| Crystal | Symmetry | Method | Result |
|---|---|---|---|
| LaMgIrGe2 | I-4m2 | hybrid DFT (HSE06) | calculated band gap E_g 0.00 eV |
| BaCaNiSr₂ | P4/mmm | DFT (r2SCAN) | compression modulus 19 GPa |
| O₇P₂Rb₄ | P6₃/mmc | DFT (r2SCAN) | energy above the hull (EAH) 0.0 meV atom⁻¹; cohesive energy (E_coh) 4.69 eV/atom; crystal density 3.42 g cm⁻³ |
| Br₈CsH₂Sb | P1̄ | r2SCAN+rVV10 | cesium electric field gradient (V_zz) -6.96 ×10²¹ V/m²; η_Q(Cs) 0.65; modulus of the cesium nuclear quadrupole coupling e²Qq/h 0.578 MHz; max. NQR freq. (Cs) 0.118 MHz; antimony electric field gradient (V_zz) -2.38 ×10²¹ V/m²; η_Q(Sb) 0.54 |